First-principles data

BaC2 (No. 15) / GLLB-SC / calculated band gap 4.30 eV